Computed values

We ran r2SCAN+D3(BJ)-ATM on Rb4OBrI (I4mm) and found that its m_e* is 0.38 mₑ. When AuLiCuPSe4 (I-4) is calculated with PBEsol+D4, the m_e* is 0.10 mₑ. We ran AM05 on Ta2W3Mo4 (P-3m1) and found that its formation energy per atom is -0.12 eV per atom. We ran DFT (PBEsol) on Al3B2P4Sb (R3m) and found that its formation energy per atom is -0.07 eV per atom. We ran PET-OMAD-S (machine-learned potential) on 4H-SiC (P6_3mc) ((10-10) plane strained biaxially by +3%) and found that its E(ε) − E(0) is 28.75 meV per atom and its mean in-plane stress σ_∥ (positive = tensile) is 14.20 GPa. When Sr4Au4As3P (Imm2) ((001) plane strained biaxially by -0.5%) is calculated with DFT (PBEsol), the V/N is 24.7 Å³/atom. When MgHgZn3Se5 (R3m) is calculated with PET-MAD-S 1.6 (machine-learned potential), the incompressibility is 54 GPa. We ran rVV10 on ScBrI2 (C2/m) and found that its m_e* is 0.97 mₑ. When delafossite CuAlO2 (R-3m) is calculated with AFQMC, the atomisation energy per atom is 5.529 eV per atom. We ran DFT (r2SCAN) on Sr4Ti3O10 (I4/mmm) (-1.6% biaxial strain in the (110) plane) and found that its theoretical lowest direct band-gap energy E_dir is 2.551 eV. When CaNiAgSi2 (F222) is calculated with mBEEF, the V/N is 17.0 Å³/atom. We ran OFR2 on Pd3In (Pm-3m) and found that its V/N is 15.7 Å³/atom. When CuAgCoBr4 (I-4) is calculated with r2SCANh, the net magnetic moment μ is 0.43 Bohr magnetons per atom. We ran PET-MAD-S 1.6 (machine-learned potential) on Sc2InN3 (I4/mmm) ((001) plane strained biaxially by +2.25%) and found that its E(ε) − E(0) is 12.24 meV per atom and its mean in-plane stress σ_∥ (positive = tensile) is 6.998 GPa. We ran hybrid DFT (HSE06) on YCuW2O8 (P-1) and found that its formation energy per atom is -2.31 eV per atom. We ran DFT (r2SCAN) on IrWO5 (I4mm) (remark: without LO-TO splitting) and found that its highest-frequency Γ mode without LO–TO splitting is 1004 cm⁻¹. We ran evGW@r2SCAN on vacancy-ordered double perovskite Cs2PbCl6 and found that its theoretical lowest direct band-gap energy E_dir is 4.419 eV. We ran rigid-ion Morse (force field) on CaSc2O4 (Fd-3m) and found that its polycrystalline shear modulus in the Voigt-Reuss-Hill approximation is 42.28 GPa, its Young's modulus (Voigt–Reuss–Hill average) is 115.9 GPa, its stiffness matrix element C11 is 181.5 GPa, its stiffness matrix element C12 is 133.9 GPa, its stiffness matrix element C44 is 62.04 GPa and its Voigt-Reuss-Hill Poisson ratio ν_VRH is 0.371. When Sc2TiInO (P4/mmm) (cell parameters taken from Sc2TiAlO) is calculated with DFT (LDA), the theoretical energy band gap is 0.00 eV. We ran hybrid DFT (HSE06) on Ag2Ru5 (I4/mmm) and found that its V/N is 14.4 Å³/atom. When TeAsBr (P3m1) is calculated with rev-vdW-DF2 (remark: without LO-TO splitting), the highest-frequency Γ mode without LO–TO splitting is 227 cm⁻¹. When Cs2GeS3 (C2/m) is calculated with optB88-vdW, the hole eff. mass (directional harmonic avg.) is 1.786 mₑ. We ran DFT (PBEsol) on MoPd3 (I4/mmm) and found that its electronic DOS in a window of about ±0.2 eV centered on the Fermi energy is 0.754 states/eV per atom, its average v_F is 3.791 10⁵ m/s, its polycrystalline shear modulus in the Voigt-Reuss-Hill approximation is 105.3 GPa, its Young's modulus (Voigt–Reuss–Hill average) is 276.1 GPa, its stiffness matrix element C11 is 332.9 GPa and its stiffness matrix element C12 is 212.3 GPa. We ran DFT (r2SCAN) on SrMg2AuGa (I4mm) and found that its unit-cell parameter a is 4.498 Å, its unit-cell edge length c is 11.81 Å, its density ρ is 5.600 g/cm^3 and its average nearest-neighbor distance is 2.827 Å.